Simulation summary

Within r²SCAN, In2O3 (Ia-3) with Sn on 1.56% of the In sites (4.8×10²⁰ cm⁻³) (periodic array of neutral dopants, site beside 6 O, at the undoped r2SCAN lattice, site symmetry -3, no spin-orbit coupling) (remark: not checked against measurements; another form is close in energy, and other methods may prefer it) is found to have a number of free electrons per dopant of 1.
Within r2SCAN ΔSCF, an O atom (bonded to 2 Hf at 1.95 to 1.97 Å with an angle of 108°; 2.7 Å from the defect's centre; 4.3 Å into the monoclinic HfO2(010) from the electrode's outer plane) at interstitial O (2.1 Å into the monoclinic HfO2(010) from the electrode's outer plane) in a stack of monoclinic HfO2(010) between TiN(001) electrodes (remark: atoms' shifts narrowly missed their lab check; one small model of the interface; the stack has a lower, rebuilt form; includes a wider rearrangement of the stack; atoms move off their sites) is found to have a core-level O 1s binding-energy shift (relative to the same atom without the defect) of -0.70 eV.
Al(CH$_{3}$CH(CH$_{2}$)CH$_{3}$)2(Me-amd)/NiAl(110) (Al/Ni-terminated) (Me-amd: N,N'-dimethylacetamidinate) was studied in rev-vdW-DF2, where its Al-N bond length within the adsorbate equals 2.14 Å.
The ligand transfer F* + Ga(NMe2)3 → NMe2* + GaF(NMe2)2, which hands NMe2 to a top Hf atom (originally bonded to 6 F) on (100) surface of HfF$_{4}$ (1.52 nm^2 surface supercell) was studied in r2SCAN+rVV10, where its zero-point correction to the activation barrier (from the adsorbed state) equals 0.00 eV, its zero-point correction to the transition-state energy (relative to the separated reactants) equals 0.02 eV, its zero-point correction to the adsorption energy before reaction equals 0.02 eV and its zero-point correction to the reaction energy (from the separated reactants to the separated products) equals 0.01 eV.
Within HSE06 ΔSCF on r2SCAN+rVV10 geometries, a Cl atom (bonded to Ta; Cl-Ta 2.26 Å; one of 2 alike) of intact adsorbed TaCl5 on bare amorphous InGaZnO$_{4}$ substrate (areal coverage of 0.86 per square nanometer) (remark: its lab check passed, but had no case like this; one small patch, and a learned potential made the glass; partly dissociated, with a bond stretched by over 18%; a bond of the surface opens) is found to have a core-level Cl 2p3/2 binding energy (from the vacuum level of the adsorbate-free surface, calibrated to one measured line) of 205.40 eV.
Within ωB97M-V//ωB97X-D3(BJ), the gas-phase dissociative electron attachment e⁻ + NiCl2(SMe2) → NiCl(SMe2) + Cl⁻ (remark: not checked against measurements) is found to have a thermochemical threshold energy at 0 K of -0.42 eV.
A Zn atom (neighbours O at 1.92, 1.98 and 2.03 Å; H at 1.71 Å; nearest metal In at 2.88 Å; 1.71 Å from the defect) at an O vacancy holding one H (charge +1; as H on metal; the missing O was bonded to 2 In, 1 Ga and 1 Zn; nearest metals Zn at 2.0 Å, In at 2.1 Å, Ga at 2.3 Å, In at 2.5 Å and Zn at 3.2 Å) in amorphous In-Ga-Zn oxide (In:Ga:Zn = 3:1:2) was studied in r²SCAN (remark: not checked against measurements; a learned potential made the glass; without the cell's charged background, about 0.2 eV higher per unit of positive charge; with the core hole its sign may differ), where its initial-state Zn 1s binding-energy shift (relative to its element's mean in the defect-free film) equals 0.84 eV and its initial-state Zn 1s binding-energy shift (relative to the same atom without the defect) equals 0.58 eV.
Within r²SCAN, Ni incorporated on the Si sublattice in RhSi in Pnma (remark: it's magnetic in only some functionals) is found to have a relaxation volume (192-site supercell) of 0.1 Å³, a distance from the defect atom to the nearest Si atom of 2.49 Å, a displacement of the Ni defect atom from the center of its site of 0.09 Å, a Bader charge of the Ni defect atom of 0.18 e and a local magnetic moment of the Ni defect atom along the cell's of 1.08 μB.
(Sc, Ta) co-doped rutile TiO$_{2}$ with 4 Sc and 4 Ta on Ti sites in 8 formula units (lowest-energy configuration in the search, zero-stress geometry, symmetry P-421m) was studied in GGA-PBEsol (remark: not checked against measurements), where its lowest zone-center optical phonon (24-atom cell, no LO-TO splitting) equals 58 cm-1 and its highest zone-center optical phonon (24-atom cell, no LO-TO splitting) equals 845 cm-1.
The reaction MoO2Br2 → MoO2Br* + Br* at a full inhibitor layer of acetic acid (bound by AcOH → C2H3O* + O* + ½ H2; 3.9 per nm²) on clean (110) facet of Mo (simulation cell cross-section 1.54 nm²) was studied in r2SCAN+rVV10 (remark: not checked against measurements; an unconfirmed saddle), where its transition-state energy (relative to the separated reactants) equals -2.08 eV and its activation barrier (from the adsorbed state) equals 0.08 eV.
Ti in an interstitial position in ferroelectric orthorhombic HfO$_{2}$ was studied in r2SCAN with HSE06 band edges (remark: a lower state may be missing; less sure for a partly filled d or f shell; an unsure finite-size correction; the host's gap may be too narrow), where its transition level above valence band (+4/+3) equals 2.71 eV and its transition level below conduction band (+4/+3) equals 3.37 eV.
Hydrogen trapped by the zirconium vacancy in ZrC in Fm-3m (5 Zr neighboring H, off-lattice displacement of host C, counting the cost of forming the vacancy, H and Zr chemical potentials from gas-phase H$_{2}$ and elemental Zr) was studied in r²SCAN (remark: not checked against measurements), where its solution energy (without zero-point energy) equals 6.90 eV and its solution energy (with zero-point energy) equals 6.92 eV.